DFT results

harmonic transition-state theory on RPBE//rev-vdW-DF2 gives the reaction Ir(acac)(CO)2* → Ir(acac)(CO)* + CO* on Ir(211) precovered with 1.6 acac per nm² (1.82 nm² cell, acac: acetylacetonate) (remark: the layer has a lower arrangement that the search missed; the layer rearranges into a higher form than its reference, and a lower one may exist; the search may have missed a lower arrangement of the layer; may be too fast, as any rise to the separated fragments isn't counted) a log10 of the probability of reaction per impinging gas molecule at 300 °C, provided the layer does not block it of -1.4.
harmonic transition-state theory on optB88-vdW//rev-vdW-DF2 gives the reaction RuO4* → RuO3* + O* on Ru(0001) precovered with 5.9 CH3 per nm² (1.02 nm² cell) (remark: the same calculation in rev-vdW-DF2 missed its lab check on clean surfaces' barriers; any barrier to entering the layer is left out; may be too fast, as any rise to the separated fragments isn't counted) a log10 of the probability of reaction per impinging gas molecule at 300 °C, provided the layer does not block it of 0.0.
harmonic transition-state theory on optB88-vdW//rev-vdW-DF2 predicts that the surface reaction HCOOH_ads → HCOO_ads + H_ads on Mo(110) with 3.6 × 10¹⁴ cm⁻² of preadsorbed PF3 (slab cell with a surface area of 1.12 nm²) (remark: the same calculation in rev-vdW-DF2 missed its lab check on clean surfaces' barriers; any barrier to entering the layer is left out) has a log10 of the probability of reaction per impinging gas molecule at 300 °C, provided the layer does not block it of 0.0.
harmonic transition-state theory on optB88-vdW//rev-vdW-DF2 gives the reaction SiH3N(CH3)2* → SiH2N(CH3)2* + H* on Si-terminated NbSi2(10-12) precovered with 3.9 N(CH3)2 per nm² (1.53 nm² cell) (remark: the same calculation in rev-vdW-DF2 missed its lab check on clean surfaces' barriers; the layer rearranges into a higher form than its reference, and a lower one may exist; getting through the layer probably has a higher barrier; no saddle, as the path falls straight to the products; may be too fast, as any rise to the separated fragments isn't counted) a log10 of the probability of reaction per impinging gas molecule at 300 °C, provided the layer does not block it of -3.3.
harmonic transition-state theory on rev-vdW-DF2 predicts that the surface reaction HCOOH(ads) → CHOH(ads) + O(ads) on Cp-covered Rh(211) (1.7 Cp nm⁻²) (slab cell with a surface area of 1.78 nm²) (remark: this method missed its lab check on clean surfaces' barriers; the barrier may be too high, as the path starts above the reactants' lowest state; the search may have missed a lower arrangement of the layer; any barrier to entering the layer is left out) has a log10 of the probability of reaction per impinging gas molecule at 300 °C, provided the layer does not block it of -5.6.
harmonic transition-state theory on rev-vdW-DF2 predicts that the surface reaction CO2* → CO* + O* over Si-terminated Mo3Si(110) with a preadsorbed O density of 17.0 per nm² (slab cell with a surface area of 1.35 nm²) (remark: this method missed its lab check on clean surfaces' barriers; the layer has a lower arrangement that the search missed; the surface itself rearranges; counts from the reactant's rearranged layer; the top may be too high, as its layer is in a higher form than the reactant's; the search may have missed a lower arrangement of the layer; may include a further rebuilding of the surface) has a log10 of the probability of reaction per impinging gas molecule at 300 °C, provided the layer does not block it of -14.4.
harmonic transition-state theory on RPBE//rev-vdW-DF2 predicts that SiH2Cl2(ads) → SiHCl2(ads) + H(ads) on WSi2(112) (tetragonal, Si termination, Br precoverage 6.4 nm⁻²) (slab cell with a surface area of 1.24 nm²) (remark: the layer has a lower arrangement that the search missed; the barrier may be too high, as the path starts above the reactants' lowest state; the surface itself rearranges; the layer rearranges into a higher form than its reference, and a lower one may exist) has a log10 of the probability of reaction per impinging gas molecule at 300 °C, provided the layer does not block it of -26.9.
harmonic transition-state theory on optB88-vdW//rev-vdW-DF2 gives the surface reaction SiH3N(CH3)2(ads) → SiH2N(CH3)2(ads) + H(ads) on Co/Si-terminated CoSi(100) initially covered with 8.5 Cl adatoms per nm² (slab cell with a surface area of 1.17 nm²) (remark: the same calculation in rev-vdW-DF2 missed its lab check on clean surfaces' barriers; the surface itself rearranges; the layer rearranges into a higher form than its reference, and a lower one may exist; any barrier to entering the layer is left out; may be too fast, as any rise to the separated fragments isn't counted) a log10 of the probability of reaction per impinging gas molecule at 300 °C, provided the layer does not block it of -8.8.
harmonic transition-state theory on r²SCAN+rVV10//rev-vdW-DF2 predicts that the reaction AlH(CH3)2* → AlH(CH3)* + CH3* on Al-terminated Al3Ta(110) precovered with 17.9 Ta per nm² (1.4 nm² cell) (remark: the same calculation in rev-vdW-DF2 missed its lab check on clean surfaces' barriers; the barrier may be too high, as the path starts above the reactants' lowest state; further bonds break past the saddle) has a log10 of the reaction probability per incident gas molecule at 300 °C of 0.0.
harmonic transition-state theory on RPBE//rev-vdW-DF2 predicts that the elementary step SiHCl3* → SiHCl2* + Cl* on RuSi(110) (CsCl structure, Ru/Si termination) precovered with 12.3 O nm⁻² (slab cell with a surface area of 0.97 nm²) (remark: the layer has a lower arrangement that the search missed; the barrier may be too high, as the path starts above the reactants' lowest state; the surface itself rearranges; counts from the reactant's rearranged layer; the top may be too high, as its layer is in a higher form than the reactant's; the search may have missed a lower arrangement of the layer; may include a further rebuilding of the surface) has a log10 of the probability of reaction per impinging gas molecule at 300 °C, provided the layer does not block it of -39.3.
harmonic transition-state theory on rev-vdW-DF2 predicts that the surface reaction TaF5* → TaF4* + F* over Si-terminated TaSi2(10-12) with a preadsorbed F density of 15.7 per nm² (slab cell with a surface area of 1.53 nm²) (remark: this method missed its lab check on clean surfaces' barriers; the layer has a lower arrangement that the search missed; the surface itself rearranges; counts from the reactant's rearranged layer; the search may have missed a lower arrangement of the layer; may include a further rebuilding of the surface; any barrier to entering the layer is left out; may be too fast, as any rise to the separated fragments isn't counted) has a log10 of the probability of reaction per impinging gas molecule at 300 °C, provided the layer does not block it of -4.4.
harmonic transition-state theory on optB88-vdW//rev-vdW-DF2 gives the reaction Ni(CH2CHCH2)(Cp)* → Ni(cyclo[CCHCHCHCH])(CH2CHCH2)* + H* on Ni/Si-terminated NiSi(111) precovered with 3.5 CH3 per nm² (slab cell with a surface area of 1.16 nm²) (remark: the same calculation in rev-vdW-DF2 missed its lab check on clean surfaces' barriers; the barrier may be far too high, as the path may not begin at the reactant's lowest pose; the layer rearranges into a higher form than its reference, and a lower one may exist; may be too fast, as any rise to the separated fragments isn't counted) a log10 of the probability of reaction per impinging gas molecule at 300 °C, provided the layer does not block it of -4.5.
harmonic transition-state theory on optB88-vdW//rev-vdW-DF2 predicts that the reaction Ni(acac)2* → Ni(CH3C(O)CC(CH3)O)(acac)* + H* on Al/Ni-terminated NiAl(110) precovered with 1.8 CH3CH(CH2)CH3 per nm² (1.64 nm² cell, acac: acetylacetonate) (remark: the same calculation in rev-vdW-DF2 missed its lab check on clean surfaces' barriers; any barrier to entering the layer is left out; may be too fast, as any rise to the separated fragments isn't counted) has a log10 of the probability of reaction per impinging gas molecule at 300 °C, provided the layer does not block it of -3.6.
harmonic transition-state theory on RPBE//rev-vdW-DF2 predicts that the dissociation of adsorbed SiH3CH3 into adsorbed SiH2CH3 and adsorbed H on the Si-terminated (011) surface of PtSi (b < a < c setting) precovered with 17.7 Pt per nm² (slab cell with a surface area of 1.58 nm²) (remark: no saddle was found on the path) has a log10 of the reaction probability per incident gas molecule at 300 °C of -4.0.
harmonic transition-state theory on RPBE//rev-vdW-DF2 predicts that the reaction RhCl(CO)2* → RhCl(CO)* + CO* on Si-terminated MnP-type RhSi(011) (axes b < a < c) precovered with 7.6 Cl per nm² (slab cell with a surface area of 1.58 nm²) (remark: the layer rearranges into a higher form than its reference, and a lower one may exist; any barrier to entering the layer is left out; may be too fast, as any rise to the separated fragments isn't counted) has a log10 of the probability of reaction per impinging gas molecule at 300 °C, provided the layer does not block it of -15.5.
harmonic transition-state theory on RPBE//rev-vdW-DF2 gives the Si3H8* → SiH3SiH2* + SiH3* step on Si-terminated NiSi2(111) already holding 1.7 PF3* per nm² (slab cell with a surface area of 1.15 nm²) (remark: any barrier to entering the layer is left out; only an estimate, as no saddle converged) a log10 of the probability of reaction per impinging gas molecule at 300 °C, provided the layer does not block it of -16.7.
harmonic transition-state theory on rev-vdW-DF2 predicts that the reaction AlH(CH3)2* → Al(CH3)2* + H* on Al-terminated θ-CuAl2(001) precovered with 6.8 I per nm² (1.46 nm² cell) (remark: this method missed its lab check on clean surfaces' barriers; the surface itself rearranges; the layer rearranges into a higher form than its reference, and a lower one may exist; any barrier to entering the layer is left out) has a log10 of the probability of reaction per impinging gas molecule at 300 °C, provided the layer does not block it of -2.2.
harmonic transition-state theory on RPBE//rev-vdW-DF2 gives the dissociation of adsorbed Si3H8 into adsorbed SiH3SiHSiH3 and adsorbed H on the Si-terminated (111) surface of CoSi2 precovered with 4.0 cyclopentadienyl (Cp) per nm² (slab cell with a surface area of 1.49 nm²) (remark: the layer has a lower arrangement that the search missed; the barrier may be too high, as the path starts above the reactants' lowest state) a log10 of the probability of reaction per impinging gas molecule at 300 °C, provided the layer does not block it of -26.0.